Computed values

Q: What does HSE06 give for Mg₂LuZn₄ (I4/mmm)?
A: The computed band gap is 0.0 eV.